Computed values

crystal	symmetry	theory	result
Rb4PuF10	P4/m	r2SCAN meta-GGA	electron DOS mass m_de 8.9 m_e; conduction-band effective DOS at room temperature 6.7e+20 cm⁻³; gap to the next-higher conduction band in the same spin channel 0.00 eV; energy distance to the bottom of the conduction band of opposite spin 1.48 eV; density of states effective mass of holes 24 m_e; effective density of states for holes at room temperature 3e+21 cm⁻³
monoclinic Pb2Cd2K3Cs	Pm	r2SCAN meta-GGA	electron DOS mass m_de 0.56 m_e; conduction-band effective DOS at room temperature 1e+19 cm⁻³; energy separation to the next conduction band 0.40 eV; hole effective mass m_h* 1.3 m_e; density of states effective mass of holes 2.3 m_e; effective density of states for holes at room temperature 8.5e+19 cm⁻³
orthorhombic Ba2GeTe4	Ama2	r2SCAN+rVV10	electron DOS mass m_de 0.34 m_e; conduction-band effective DOS at room temperature 5e+18 cm⁻³; energy separation to the next conduction band 0.84 eV; hole effective mass m_h* 0.97 m_e; density of states effective mass of holes 1.2 m_e; effective density of states for holes at room temperature 3.5e+19 cm⁻³
monoclinic TiCr3La3BaO12	P2/c	r2SCAN+U	electron DOS mass m_de 8.3 m_e; conduction-band effective DOS at room temperature 6e+20 cm⁻³; gap to the next-higher conduction band in the same spin channel 0.00 eV; hole effective mass m_h* 8.4 m_e; density of states effective mass of holes 9.8 m_e; effective density of states for holes at room temperature 7.7e+20 cm⁻³
rhombohedral UBa2Li2O6	R-3m	r2SCAN meta-GGA	electron DOS mass m_de 45 m_e; conduction-band effective DOS at room temperature 7.6e+21 cm⁻³; energy separation to the next conduction band 0.78 eV; hole effective mass m_h* 5.7 m_e; density of states effective mass of holes 15 m_e; effective density of states for holes at room temperature 1.4e+21 cm⁻³
monoclinic Pb3Na2Cl8	C2/m	r2SCAN+rVV10	electron DOS mass m_de 0.75 m_e; conduction-band effective DOS at room temperature 1.6e+19 cm⁻³; energy separation to the next conduction band 0.50 eV; hole effective mass m_h* 5.0 m_e; density of states effective mass of holes 5.5 m_e; effective density of states for holes at room temperature 3.2e+20 cm⁻³
monoclinic YKGeSe4	P2_1	r2SCAN+rVV10	electron DOS mass m_de 3.0 m_e; conduction-band effective DOS at room temperature 1.3e+20 cm⁻³; energy separation to the next conduction band 0.23 eV; hole effective mass m_h* 0.80 m_e; density of states effective mass of holes 1.6 m_e; effective density of states for holes at room temperature 5.3e+19 cm⁻³
monoclinic Pm2NdPrN4	P2/m	r2SCAN meta-GGA	electron DOS mass m_de 0.36 m_e; conduction-band effective DOS at room temperature 5.4e+18 cm⁻³; energy separation to the next conduction band 0.00 eV; hole effective mass m_h* 0.48 m_e; density of states effective mass of holes 1.2 m_e; effective density of states for holes at room temperature 3.3e+19 cm⁻³
SrAg3Ti4O12	Im-3	r2SCAN meta-GGA	electron DOS mass m_de 4.6 m_e; conduction-band effective DOS at room temperature 2.5e+20 cm⁻³; gap to the next-higher conduction band in the same spin channel 0.05 eV; hole effective mass m_h* 2.5 m_e; density of states effective mass of holes 6.2 m_e; effective density of states for holes at room temperature 3.8e+20 cm⁻³
triclinic C32H30Cu2N6O6	P-1	r2SCAN+rVV10	electron DOS mass m_de 19 m_e; conduction-band effective DOS at room temperature 2.1e+21 cm⁻³; gap to the next-higher conduction band in the same spin channel 0.43 eV; density of states effective mass of holes 16 m_e; effective density of states for holes at room temperature 1.6e+21 cm⁻³; VB1–VB2 splitting in the spin channel of the VBM 0.40 eV
mackinawite (FeS)	P4/nmm	r2SCAN+rVV10	electron DOS mass m_de 2.7 m_e; conduction-band effective DOS at room temperature 1.1e+20 cm⁻³; gap to the next-higher conduction band in the same spin channel 0.29 eV; hole effective mass m_h* 1.8 m_e; density of states effective mass of holes 3.4 m_e; effective density of states for holes at room temperature 1.5e+20 cm⁻³
tetragonal NpTlRb2F8	I-4m2	r2SCAN meta-GGA	electron DOS mass m_de 12 m_e; conduction-band effective DOS at room temperature 1e+21 cm⁻³; gap to the next-higher conduction band in the same spin channel 0.35 eV; energy distance to the bottom of the conduction band of opposite spin 1.36 eV; hole effective mass m_h* 10 m_e; density of states effective mass of holes 7.1 m_e
monoclinic SrS3O10	P2_1/c	r2SCAN meta-GGA	electron DOS mass m_de 0.90 m_e; conduction-band effective DOS at room temperature 2.2e+19 cm⁻³; energy separation to the next conduction band 0.28 eV; hole effective mass m_h* 15 m_e; density of states effective mass of holes 12 m_e; effective density of states for holes at room temperature 1e+21 cm⁻³
trigonal Bi2Na2Rb3Fr	P3m1	r2SCAN+rVV10	electron DOS mass m_de 0.10 m_e; conduction-band effective DOS at room temperature 8e+17 cm⁻³; energy separation to the next conduction band 1.65 eV; hole effective mass m_h* 2.4 m_e; density of states effective mass of holes 4.2 m_e; effective density of states for holes at room temperature 2.1e+20 cm⁻³
orthorhombic bismuth trichloride (BiCl3)	Pnma	r2SCAN+rVV10	electron DOS mass m_de 1.9 m_e; conduction-band effective DOS at room temperature 6.4e+19 cm⁻³; energy separation to the next conduction band 0.00 eV; hole effective mass m_h* 2.1 m_e; density of states effective mass of holes 4.7 m_e; effective density of states for holes at room temperature 2.5e+20 cm⁻³
TlAcSe2	R-3m	r2SCAN+rVV10	electron DOS mass m_de 2.5 m_e; conduction-band effective DOS at room temperature 9.9e+19 cm⁻³; energy separation to the next conduction band 0.48 eV; hole effective mass m_h* 0.37 m_e; density of states effective mass of holes 0.36 m_e; effective density of states for holes at room temperature 5.4e+18 cm⁻³
Ba3V2Se8	R-3m	r2SCAN+rVV10	electron DOS mass m_de 6.0 m_e; conduction-band effective DOS at room temperature 3.7e+20 cm⁻³; energy separation to the next conduction band 0.11 eV; hole effective mass m_h* 0.51 m_e; density of states effective mass of holes 1.2 m_e; effective density of states for holes at room temperature 3.3e+19 cm⁻³
orthorhombic InMnYS3	Pnma	r2SCAN meta-GGA	electron DOS mass m_de 1.0 m_e; conduction-band effective DOS at room temperature 2.6e+19 cm⁻³; gap to the next-higher conduction band in the same spin channel 0.05 eV; hole effective mass m_h* 2.4 m_e; density of states effective mass of holes 5.1 m_e; effective density of states for holes at room temperature 2.9e+20 cm⁻³
ScNbNi2Sn2	Pmn21	r2SCAN meta-GGA	electron DOS mass m_de 1.7 m_e; conduction-band effective DOS at room temperature 5.5e+19 cm⁻³; energy separation to the next conduction band 0.00 eV; hole effective mass m_h* 1.0 m_e; density of states effective mass of holes 1.3 m_e; effective density of states for holes at room temperature 3.9e+19 cm⁻³
trigonal YSrCsCl6	P312	r2SCAN+rVV10	electron DOS mass m_de 8.2 m_e; conduction-band effective DOS at room temperature 5.9e+20 cm⁻³; energy separation to the next conduction band 0.00 eV; hole effective mass m_h* 12 m_e; density of states effective mass of holes 11 m_e; effective density of states for holes at room temperature 9.1e+20 cm⁻³
trigonal Ta2Ni4O9	P-3c1	r2SCAN+U	electron DOS mass m_de 11 m_e; conduction-band effective DOS at room temperature 9.3e+20 cm⁻³; gap to the next-higher conduction band in the same spin channel 0.00 eV; hole effective mass m_h* 7.0 m_e; density of states effective mass of holes 7.9 m_e; effective density of states for holes at room temperature 5.6e+20 cm⁻³
rhombohedral LiBiB2O6	R-3	r2SCAN meta-GGA	electron DOS mass m_de 2.3 m_e; conduction-band effective DOS at room temperature 8.7e+19 cm⁻³; hole effective mass m_h* 3.0 m_e; density of states effective mass of holes 16 m_e; effective density of states for holes at room temperature 1.5e+21 cm⁻³; ΔE(VB1–VB2) 0.00 eV
cubic Au3Er3Sb4	I-43d	r2SCAN meta-GGA	electron DOS mass m_de 0.47 m_e; conduction-band effective DOS at room temperature 8.2e+18 cm⁻³; energy separation to the next conduction band 0.00 eV; hole effective mass m_h* 0.93 m_e; density of states effective mass of holes 4.4 m_e; effective density of states for holes at room temperature 2.3e+20 cm⁻³
LiAg2IrF8	P2/m	r2SCAN+rVV10	electron DOS mass m_de 6.4 m_e; conduction-band effective DOS at room temperature 4.1e+20 cm⁻³; gap to the next-higher conduction band in the same spin channel 0.14 eV; hole effective mass m_h* 13 m_e; density of states effective mass of holes 16 m_e; effective density of states for holes at room temperature 1.6e+21 cm⁻³